Simulation summary

crystal	space group	system	theory	remark	result
Al<sub>8</sub>SbAs<sub>7</sub>	F-43m	nitrogen interstitial defect, an ordered alloy	hybrid DFT (HSE06)	a lower state may be missing; this method missed its lab check on levels	emission width at 300 K (hole capture at charge -1) 0.38 eV
2H-molybdenum diselenide	-	rhodium substituting for molybdenum	hybrid DFT (HSE06)	-	emission width at 300 K (hole capture at charge -1) 0.17 eV
indium aluminum phosphide (InAl<sub>3</sub>P<sub>4</sub>)	P-43m	strontium substituting for aluminum, an ordered alloy	hybrid DFT (HSE06)	not checked against measurements	emission width at 300 K (electron capture at charge 0) 0.29 eV
Mg3CdTe4	P-43m	Si on Te's site, an ordered alloy	DD-RSH-CAM	-	emission width at 300 K (hole capture at charge -1) 0.39 eV
YAl3N4	Cm	Ce on Al's site, an ordered alloy, on the 2a site with 4 N neighbours at a mean 1.96 Å	DD-RSH-CAM	not checked against measurements	emission width at 300 K (electron capture at charge +1) 0.68 eV
HfZrO4	P21	Ce on Hf's site, an ordered alloy	hybrid DFT (HSE06)	not checked against measurements	emission width at 300 K (hole capture at charge -1) 0.68 eV
3R-molybdenum disulfide	-	iodine substituting for sulfur, on the 3a site with 3 Mo neighbours at a mean 2.40 Å	hybrid DFT (HSE06)	this method missed its lab check on levels	emission width at 300 K (hole capture at charge 0) 0.19 eV
monoclinic As2Se3	P21/c	Pt on As's site, on the 4e site with 3 Se neighbours at a mean 2.42 Å	DD-RSH-CAM	-	emission width at 300 K (hole capture at charge -1) 0.39 eV
indium aluminum phosphide (InAlP<sub>2</sub>)	P-4m2	ruthenium substituting for aluminum	hybrid DFT (HSE06)	-	emission width at 300 K (hole capture at charge -1) 0.29 eV
Al<sub>7</sub>BN<sub>8</sub>	Cm	cerium substituting for boron, an ordered alloy	hybrid DFT (HSE06)	not checked against measurements	emission width at 300 K (electron capture at charge +1) 0.65 eV
trigonal lithium niobate	-	silver substituting for niobium	DD-RSH-CAM	-	emission width at 300 K (hole capture at charge -4) 0.74 eV
Ga3AlP4	P-43m	Bi on Ga's site, an ordered alloy	hybrid DFT (HSE06)	-	emission width at 300 K (electron capture at charge +1) 0.24 eV